Calculated properties

Compound	Space group	Case	Functional	Work function [eV]
ScPtGe (scandium platinum germanide)	Pnma	(001) facet, film thickness 7.4 Å	HSE03	3.54
TaCu₅ intermetallic	-	(101)-oriented slab, thickness ≈ 10 Å, indexed as {301} in the underlying tetragonal cell, Rh substituted for the outermost Cu	DFT (r2SCAN)	4.73
BaCa₆ intermetallic	R3̄	(101̄0) facet, film thickness 4.7 Å	optPBE-vdW	2.77
Y₃Ru₂Au intermetallic	P4/mmm	(110) facet, film thickness 9.6 Å	r2SCAN+D3(BJ)+SOC	3.59